amorphous InGaZnO_x (In/Ga/Zn molar ratio 1/1/2), In atom (bonded to 5 O at 2.05 to 2.26 Å), melt-quench model no. 2, without defects by LAK on r2SCAN geometries (remark: such values missed their lab check, which had only other elements; a learned potential made the glass) → QCC C_Q for In-115 120 MHz
the gas-phase reaction Si(CH3)2(N(CH3)2)2 + SiH3NHSiH3 → Si(CH3)2(N(CH3)2)(N(SiH3)2) + HN(CH3)2, second reactant: a molecular model of an imide bridge; surface modeled: silicon nitride by PBE0-D3(BJ)//ωB97X-D3(BJ) (remark: not checked against measurements) → activation enthalpy ΔH‡ at 298 K for the singlet pathway from isolated reactants 98.3 kJ mol⁻¹
gaseous Hf(OH), name: hydroxohafnium by ωB97M-V//ωB97X-D3(BJ) (remark: spin-contaminated) → contribution of hafnium 5d atomic orbitals to the molecular orbital that loses an electron on vertical ionization 84 %, contribution of hafnium 6s atomic orbitals to the molecular orbital that loses an electron on vertical ionization 7 %, vacated-MO fraction outside the free atoms' occupied AO shells (vertical ionization) 9 %, r.m.s. radius of the orbital that loses an electron on vertical ionisation 1.4 Å
gas-phase ion-pair formation e⁻ + WMe4 → WMe3⁺ + CH3⁻ + e⁻ by PBE0-D3(BJ)//ωB97X-D3(BJ) (remark: not checked against measurements; a ground state's spin is unsure) → thermodynamic threshold energy at 0 K 9.89 eV
RuH(PF3)4 adsorbed on Al-terminated RuAl(100) by rev-vdW-DF2 (remark: this method missed its lab check; some starts fell apart, so it may be short-lived) → ΔE_f [Ru(s), HF(g), PH3(g), H2(g) reference] -9.25 eV
Ca-Hf co-doped wurtzite GaN with 8.33% Ca and 8.33% Hf on the cation sites, (0001) film, equibiaxial strain 0%, one SQS realization, cell contents Ga40Ca4Hf4N48 by PBEsol (remark: not checked against measurements) → low-frequency dielectric constant for E ⊥ c, clamped cell 10.93, static relative permittivity ε_r along c at constant strain 13.05
a shorted capacitor of tetragonal (P4mm) KNbO3 (001) between TiC(001) electrodes, 16 cation planes thick, ending in NbO2 below and KO above, rock-salt TiC strained to fit the film, abrupt single-domain model, polarized away from the top interface, at the interface that the polarization points toward by r2SCAN+rVV10 (remark: not checked against measurements; the electrode is strained by up to 8.1%) → distance between the film's outermost cation plane and the first electrode plane 2.25 Å, Δz_buckling (first electrode layer) 0.22 Å, Bader charge per unit area of the electrode half nearer the interface -0.05 e/nm², average Bader charge per O atom in the film's outermost O layer -1.25 e, maximum protrusion of film oxygen beyond the film's outermost cations 0.05 Å
H-terminated Si0.5Ge0.5(001)-(2×1), pseudomorphically strained to Si (−2.0%), reaction Si3H8(g) + H* → SiH3* + Si2H6(g) (exchange with a surface group; the molecule's Si atom gives one of its own H atoms to the leaving group, and takes the surface's) at a surface Si atom, 2.36 nm² supercell by transition-state theory on ωB97M-V//r2SCAN+rVV10 with a CCSD(T) cluster correction (remark: not checked against measurements; a higher saddle may lie on the way; one random arrangement of the alloy) → log10 of the rate in s⁻¹ per unoccupied site for gas-phase reactant at 1 Torr crossing the barrier at 400 °C -10.7, log10 of the rate in s⁻¹ per unoccupied site for gas-phase reactant at 1 Torr crossing the barrier at 600 °C -7.9, log10 of the rate in s⁻¹ per unoccupied site for gas-phase reactant at 1 Torr crossing the barrier at 800 °C -6.1, log10 of the rate in s⁻¹ per unoccupied site for gas-phase reactant at 1 Torr crossing the barrier at 1000 °C -4.8, lg(k/s⁻¹), adsorbed state → TS, at 400 °C -2.8, lg(k/s⁻¹), adsorbed state → TS, at 600 °C 0.8
H_i in the Mo(110)-electrode/amorphous Al2O3/Mo(110)-electrode stack with 6.2 nm⁻² of excess O, at interface 1, 6.8 Å from the electrode's outer plane, in amorphous Al2O3, 8.9×10¹³ per cm² by HSE06 (remark: one site in one model; a lone defect's would differ; only one void was searched; not checked against measurements) → E_f at the electrode's E_F (H2 molecule reference) 0.61 eV
(111) surface of TiN with a full oxygen overlayer where the next nitrogen layer would lie and hydrogen on every third oxygen atom, C atom (in C4H8O; bonded to 3 H and C) of reacted butanal (turned into C4H9O2 (with OH from the slab, on Ti)), surface coverage 1.08 nm⁻² by r2SCAN on r2SCAN+rVV10 geometries (remark: an idealized termination; other products may be lower; the hole is probably overscreened in this small cell) → Bader charge on C in the core-hole state, including the charge of the hole -1.13 e, extra electrons in the adsorbate's Bader volumes with the core hole relative to the ground state (overestimate of charge transfer) 0.39
freestanding Hf0.5Zr0.5O2 membrane with (111) faces and 5 cation layers, derived from the polar oIII polymorph (Pca2_1), polar axis along c, alternating Hf and Zr planes, 3 H2O adsorbed per 45 Å² surface cell on each side by r2SCAN on r2SCAN+rVV10 geometries (remark: not checked against measurements; includes the effect of the field from its faces' net charge) → surface excess energy per unit area relative to the parent crystal and gaseous H2O at 0 K, averaged over both sides 0.049 J/m2, energy above the monoclinic bulk (space group P21/c), with H2O referenced to the free molecule at 0 K 68.4 meV per cation
amorphous In-Ga-Zn oxide (In:Ga:Zn = 3:1:2), O vacancy (charge +1; the missing O was bonded to 4 In; nearest metals In at 1.9 Å, In at 2.2 Å, In at 2.3 Å, In at 2.4 Å and Ga at 3.4 Å) by HSE06 (remark: not checked against measurements; a learned potential made the glass; it may ionize in a larger cell) → energy measured from the midpoint of the two neighbouring charge states' energies (never thermodynamically stable if positive) 0.00 eV
amorphous InGaZnO_x (In/Ga/Zn molar ratio 2/1/1), In atom (neighbours O at 2.05, 2.08, 2.16, 2.22 and 2.25 Å; nearest metal Zn at 3.02 Å; 2.57 Å from the defect) at interstitial H (charge +1; as a hydroxyl; nearest metals In at 2.6 Å, Ga at 2.6 Å, In at 2.6 Å, Ga at 2.6 Å and In at 2.9 Å) by HSE06 on r2SCAN geometries (remark: such values missed their lab check, which had only other elements; a learned potential made the glass; includes a lasting rearrangement of the glass; the sign means little, as η is near 1) → QCC C_Q for In-115 -334 MHz, quadrupolar asymmetry parameter η_Q 0.94
α-In2Se3-like monolayer In2S3, at +1% biaxial strain, in a form with sixfold metals and the middle anion moved towards a lower metal, on the polar form's lattice by r2SCAN+rVV10 (remark: not checked against measurements) → energy relative to the polar form 2.90 meV per 5-atom cell
methylated amorphous SiO2 (a model of SiOCH), with 2.8 Si-CH3 and 1.4 OH per nm², dimethylbis(methylcyclopentadienyl)hafnium adsorbed, 1.45 nm² cell by r2SCAN+rVV10 (remark: not checked against measurements; one patch of a glass that a learned potential made; the slab may have a lower form) → E_ads of the molecule (negative = bound) -0.81 eV
polar orthorhombic (Pca21) Hf0.5Zr0.5O2 with Ba on 9.38% of the cation sites and compensating vacancies on 4.69% of the O sites, zero pressure, one Zr15Hf14Ba3O61 SQS by r2SCAN+rVV10 (remark: a more distorted form of the stress-free polar phase is lower) → cell volume divided by the number of cation sites 34.76 Å^3, average anion off-centering along the polar direction, relative to the fluorite sites 0.263 Å
free-standing rutile (P42/mnm) GeO2(001) slab with 10 cation layers, pristine surface by r2SCAN+rVV10 (remark: not checked against measurements; the k-mesh can miss a band edge) → E_vac − E_VBM averaged over both surfaces 7.19 eV, χ (mean of both faces) 5.81 eV, calculated energy gap (counting any surface states) 1.4 eV
C2H2* → 2 CH* on Mo(321) by r2SCAN+rVV10//rev-vdW-DF2 (remark: the same calculation in rev-vdW-DF2 missed its lab check) → forward barrier E_a,fwd, referenced to the adsorbed reactant 1.37 eV, E_a,app (from the gas-phase reactant) -2.80 eV
SrAu2 (Imma), r2SCAN structure, axes a < b < c by r2SCAN + Boltzmann transport with a constant mean free path (remark: not checked against measurements) → orbital MR (B ⊥ I, Bλ = 100 T nm, three-axis average) 2.1 %, orbital MR (B ⊥ I, Bλ = 1000 T nm, three-axis average) 47 %, longitudinal Lorentz-force magnetoresistance Δρ/ρ_0 (three-axis mean, B × mean free path = 100 T nm) 0.94 %, longitudinal Lorentz-force magnetoresistance Δρ/ρ_0 (three-axis mean, B × mean free path = 1000 T nm) 15 %
the first transition state in the aqueous cleavage of the Si-Si bond of SiH2(OH)-Si(GeH3)3 (a cluster model of SiGe) by HF2⁻, 3 further explicit waters, etchant at 1 mol/L, associative path; at this point: Si-F forms by B3LYP-D4/C-PCM → Si–Si(leaving group) distance 2.342 Å, magnitude of the imaginary frequency ν‡ 134 cm⁻¹, r(Si–F, forming) 2.307 Å, angle θ between the incipient bond and the bond to the leaving group (LG) 83 °
planar-constrained hexagonal h-ZnO with 50% of the cations replaced by Mg, epitaxially strained to the (0001) plane of the wurtzite phase at +1% biaxial strain, single Zn24Mg24O48 SQS by r2SCAN+rVV10 (remark: not checked against measurements) → a-axis lattice parameter 3.280 Å, unit-cell edge c 4.528 Å
cubic Si (#227), substitutional As on the Si site at the 90° Shockley partial dislocation, Burgers vector 1/6⟨112⟩, line along ⟨110⟩, glide plane (111), core structure: glide set, with the double-period reconstruction, one defect per 15.4 Å of line by r²SCAN (remark: this method missed its lab check) → defect–dislocation binding energy at E_F = E_V + 0.07 eV, positive for attraction 0.15 eV, defect–dislocation binding energy at E_F = E_V + 0.59 eV, positive for attraction 0.15 eV
orthorhombic CaGe (#63), r2SCAN-optimized geometry with lattice parameters c < a < b by PBEsol + Boltzmann transport with a constant mean free path (remark: the same calculation in r2SCAN missed its lab check; the mean Hall coefficient's sign depends on the scattering that is assumed; so anisotropic that a polycrystal's value can lie far from the mean) → ordinary R_H (B ∥ a, B → 0, 295 K) -11.5 ×10⁻¹⁰ m³/C, initial slope dρ_H/dB of the ordinary Hall resistivity for B ∥ b at 295 K (negative if electron-like) 4.19 ×10⁻¹⁰ m³/C, weak-field ordinary Hall constant at 295 K for a c-axis field (positive if hole-like) -1.42 ×10⁻¹⁰ m³/C, directional mean of the ordinary Hall coefficient for ω_cτ ≪ 1 at 295 K (R_H < 0 for electrons) -2.92 ×10⁻¹⁰ m³/C
ring-opening reaction of cyclo[C(CH3)(NCH3)N(CH3)SiH]* to adsorbed SiHC(CH3)(NCH3)2 over Ir(111) by harmonic transition-state theory on rev-vdW-DF2 (remark: this method missed its lab check on barriers; a bond is so stretched that an adsorbate may be little more than its pieces; only an estimate, as no saddle converged; a reactant or product has no intact minimum; further bonds break past the saddle) → 200 °C forward rate constant, log10(k/s⁻¹) -1.0, 300 °C forward rate constant, log10(k/s⁻¹) 1.2, 400 °C forward rate constant, log10(k/s⁻¹) 2.7